First-principles data

Crystal; Symmetry; Case; Functional; Remark; Result
amorphous In-Ga-O with In:Ga = 1:2; -; "O atom (bonded to 2 In and 2 Ga; 3.99 Å from the defect) at interstitial H (charge +1; as a hydroxyl; nearest metals Ga at 2.5 Å, In at 2.6 Å, In at 2.6 Å, In at 2.9 Å and In at 2.9 Å)"; DFT (r2SCAN); "not checked against measurements; a learned potential made the glass; includes a lasting rearrangement of the glass; without the cell's charged background, about 0.2 eV higher per unit of positive charge; with the core hole its sign may differ"; "initial-state chemical shift of the O 1s binding energy from its mean in the defect-free film 0.73 eV; initial-state oxygen 1s core-electron binding energy minus that of the same atom without the defect 0.08 eV"
free-standing (010)-cut slab of Pbca TiO2 (brookite) containing 6 layers of metal atoms; -; indices defined for lattice constants 9.2, 5.4, 5.1 Å, nothing adsorbed; one-shot HSE06 on r²SCAN+rVV10 orbitals and geometries; "not checked against measurements; the k-mesh can miss a band edge"; energy from the valence band maximum to the vacuum level (average of both surfaces) 8.27 eV
aqueous cleavage of the Si-O bond of Si(OH)3-OH by two HF; -; 3 extra explicit H2O, [preassociated etchant] = 1 M, associative mechanism; DLPNO-CCSD(T)/CBS//B3LYP-D4 plus ωB97M-V/SMD solvation; this method missed its lab check; "free energy of the pre-reaction complex with respect to the isolated reactants at 25 °C 32.9 kJ/mol; relative Gibbs energy of TS1 (Si-F bond forming and H transfer, 25 °C, separated reactants taken as zero) 64.9 kJ/mol; free-energy difference at 25 °C (first intermediate, an adduct, minus separated reactants) 38.8 kJ/mol; Gibbs free energy change from the isolated reactants to the second transition state (involving 3 H transfers) at 25 °C 45.7 kJ/mol; relative free energy at 25 °C of the adduct formed as the second intermediate, with the sum of the isolated reactants set to zero 20.1 kJ/mol; ΔG(TS3, Si–O cleavage) vs. separated reactants at 25 °C 28.7 kJ/mol"
scandium–mercury neutral-atom pair in isolation; -; lowest state found, referenced to the free atoms; scalar-relativistic PBE0; not checked against measurements; "interaction energy at a separation of 0.3 Å 9492.2 eV; interaction energy at a separation of 0.35 Å 6370.6 eV; interaction energy at a separation of 0.4 Å 4381.6 eV; interaction energy at a separation of 0.45 Å 3093.7 eV; interaction energy at a separation of 0.5 Å 2248.4 eV; interaction energy at a separation of 0.6 Å 1263.6 eV"
N2H4 adsorbed on amorphous HfO2 with 6.7 OH per nm²; -; coverage 0.84 per nm², intact; r²SCAN+rVV10; one small patch, and a learned potential made the glass; "adsorption-induced deformation energy of the surface 0.25 eV; E(adsorbate in adsorbed geometry) − E(relaxed free adsorbate) 0.01 eV; interaction term of the adsorption energy, with adsorbate and surface in their deformed geometries -1.70 eV; nonlocal dispersion component of E_ads -0.29 eV; ΔZPE of adsorption 0.10 eV; highest adsorbate harmonic frequency 3518 1/cm"
Si-N cleavage reaction in the SiN_x wet etch by aqueous H3PO4 (model cluster Si(NH2)3-NHSi(OH)3); -; 3 additional explicit water molecules, 1 M etchant, associative mechanism; ωB97M-V/SMD//B3LYP-D4; "this method missed its lab check; probably overstates the barrier, as another protonated group would leave first; ωB97M-V's Si-N barriers are far below those from measured etch rates"; "ΔG‡ at 25 °C (maximum rise in G from the reactants or any prior minimum) 56.4 kJ/mol; log10 of the Eyring rate constant per bond (s⁻¹) at 25 °C and 1 M etchant 2.9"
clean RuAl(110) slab; -; "O atom (in CHO2; bonded to C, and to Al and Ru of the surface) of reacted HCOOH (split into CHO2 (on Al and Ru) and H (on Ru)), surface coverage 1.00 nm⁻²"; r²SCAN ΔSCF on r²SCAN+rVV10 geometries; "not checked against measurements; other products may be lower"; "O 1s core-electron binding energy shift (ΔCEBE) relative to O bound to C in an isolated HCOOH molecule once the adsorbate-free substrate's work function is added -2.83 eV; initial-state O 1s chemical shift referenced to C-bonded O in the free HCOOH molecule, after adding the surface's pre-adsorption work function 1.31 eV; core-hole screening part of the O 1s CLS relative to O bonded to C in an isolated HCOOH molecule, with the pre-adsorption surface work function added to the binding energy -4.14 eV"
chromium–strontium neutral-atom pair in isolation; -; lowest state found, referenced to the free atoms; scalar-relativistic Hartree-Fock; not checked against measurements; "interaction energy at a separation of 0.6 Å 879.5 eV; interaction energy at a separation of 0.7 Å 526.0 eV; interaction energy at a separation of 0.8 Å 317.9 eV; interaction energy at a separation of 0.9 Å 196.5 eV; interaction energy at a separation of 1 Å 127.0 eV; interaction energy at a separation of 1.1 Å 83.84 eV"
three-pulse thermal ALD process for CoSi2 with Co(CO)3(NO) first, SiHCl3 second and H2 third on Si-terminated CoSi2(111); -; doses: 10 Pa for 2 s then 100 Pa for 10 s then 100 Pa for 10 s, with 5 s purges; a mean-field microkinetic model on rev-vdW-DF2 (worse than guessing on published processes); "this model missed its lab check; the model has no sink for the precursor's carbon, so any that stays limits growth; some by-products' volatility is assumed; self-limited growth, off the film's composition"; "net GPC (Co, 400 °C) 0.48 atoms/nm²; net GPC (Si, 400 °C) 0.48 atoms/nm²"
gaseous CH2FCN; -; name: fluoroacetonitrile; B2GP-PLYP-D3(BJ)//ωB97X-D3(BJ); not checked against measurements; "adiabatic electron affinity EA_ad (pronounced bond stretching in the anion) 0.03 eV; vertical detachment energy (VDE) of the highly stretched anion 2.76 eV"
rutile SnO2; -; Pt_Sn center, direction-averaged, at a neutral defect density of 1e20 cm^-3; r²SCAN + T-matrix and Boltzmann transport; this method missed its lab check; "drop in κ_lat at T = 300 K 11 %; excess thermal resistivity at 300 K 2.7 m K/kW"
an extra Na atom in organosilicate glass (SiCOH) with CH2 as a quarter of its bridges; -; charge +1, mean over cells; RPA on r²SCAN's orbitals; "not checked against measurements; the glass is a bond-switching model; from 1 of 3 cells"; ΔE_m relative to r2SCAN for migration 10 Å from the lowest site 0.00 eV
In-Ga-Zn oxide (amorphous, 2:1:3 metal atomic ratio); -; "O atom (bonded to 1 In and 2 Zn; to 1 In and 3 Zn without the defect; 3.83 Å from the defect) at interstitial H (charge +1; as a hydroxyl; nearest metals In at 2.3 Å, Zn at 2.5 Å, In at 2.6 Å, Zn at 3.0 Å and In at 3.1 Å)"; DFT (r2SCAN); "not checked against measurements; a learned potential made the glass; without the cell's charged background, about 0.2 eV higher per unit of positive charge; with the core hole its sign may differ"; "initial-state chemical shift of the O 1s binding energy from its mean in the defect-free film -0.73 eV; initial-state oxygen 1s core-electron binding energy minus that of the same atom without the defect 0.28 eV"
Ga in place of one Al atom 2.7 Å below the Al-terminated γ-TiAl(110) surface; -; indices of the four-atom cell; r²SCAN+rVV10 on rescaled rev-vdW-DF2 geometries; "the same calculation in rev-vdW-DF2 missed its lab check on pure metals; the slab may have a lower magnetic state"; "ΔE for host + GaH3(g) → host with Ga in place of one Al + 3/2 H2(g) + Al(s) -1.72 eV; segregation energy ΔE_seg referenced to a like site 5.5 Å beneath the surface (negative values favour this site) 0.03 eV"
amorphous In-Ga-O with In:Ga = 2:1; -; O atom (bonded to 3 In at 2.05 to 2.15 Å), defect-free quenched configuration #2; DFT (r2SCAN); "such values missed their lab check; a learned potential made the glass"; "nuclear quadrupole coupling constant C_Q of ¹⁷O 4.46 MHz; η_Q 0.34"
charge-compensated W-doped polar orthorhombic Hf0.5Zr0.5O2 (Pca2_1) with W on 12.5% and vacancies on 6.25% of the cation sites; -; unstressed, one Zr14Hf12W4O64 special quasi-random structure, single-domain, long axis labelled 1, positive 3 along the polarization relative to the fluorite parent phase; DFT (LDA); not checked against measurements; "elastic stiffness coefficient c44 (Voigt notation) 62 GPa; elastic stiffness coefficient c55 (Voigt notation) 16 GPa; elastic stiffness coefficient c66 (Voigt notation) 88 GPa"
gas-phase DEA reaction TeCl(SH) + e⁻ → Te(SH)⁻ + Cl; -; -; PBE0-D3(BJ)//ωB97X-D3(BJ); not checked against measurements; 0 K thermochemical limit for the reaction 0.66 eV
B82-Zr2Al; #194; -; RPBE//rev-vdW-DF2; -; formation energy from the elements -0.36 eV per atom
CH2CHCH2-precovered Rh(111) (2.0 CH2CHCH2 per nm²) with adsorbed NH3; -; simulation cell of 1.01 nm² in the surface plane; rev-vdW-DF2; -; "net Bader charge of the adsorbate 0.16 e; adsorbate-induced work function change -0.61 eV; largest harmonic frequency of the adsorbed species 3437 1/cm"
Al2O3(0001) (α phase, clean surface); -; "C atom (in C2H5Zn; bonded to 3 H and C) of reacted ZnEt2 (split into C2H5Zn (on O) and C2H5 (on Al)), surface coverage 0.73 nm⁻²"; r²SCAN on r²SCAN+rVV10 geometries; other products may be lower; "ground-state Bader charge of C -0.14 e; net Bader charge of the core-ionized carbon atom, core-hole charge included -1.16 e; change in adsorbate Bader electron population from the ground state to the core-hole state (overestimates electron transfer) 0.15"
O vacancy near the a-HfO2/monolayer-WS2 interface; -; 1.1 Å into the amorphous HfO2 from interface 1, total charge +2, reaction: H in the O vacancy + H on a nearby anion → the vacancy + H2; HSE06+D3(BJ) + transition-state theory with a kT/h prefactor; "one path at one site in one model; may include a change elsewhere in the stack; not checked against measurements"; "base-10 logarithm of the reverse rate constant (s⁻¹) including zero-point energy at 125 °C -1.9; base-10 logarithm of the reverse rate constant (s⁻¹) including zero-point energy at 400 °C 4.4"
the gas-phase dissociation LaBr2(NH2)⁻ → LaBr2⁻ + NH2; -; -; ωB97M-V//ωB97X-D3(BJ); not checked against measurements; dissociation energy D_0 3.91 eV
an O vacancy with added F near the interface of amorphous HfO2 on amorphous SiO2; -; 1.2 Å into the amorphous HfO2 from interface 1; DFT (r2SCAN); "one site in one model; a nearby site is lower; a lower state of another sort isn't counted; a lower structure may be missing; includes a wider rearrangement of the stack; not checked against measurements"; "binding energy E_b referenced to an isolated F atom, positive for a bound state, for the Fermi level at the valence band maximum of amorphous HfO2 3.98 eV; E_bind of F (isolated-atom reference, positive = stable against loss of the atom), E_F at mid-gap of amorphous HfO2 6.20 eV"
ligand-exchange pathway from CuCl + AlH(CH3)2 to CuH + Al(CH3)2Cl in the gas phase; -; -; ωB97X-D3(BJ); -; "entropy change of the reaction at 298 K and 1 bar -9.0 J/(mol K); ZPE contribution to the enthalpy of reaction -3.0 kJ/mol"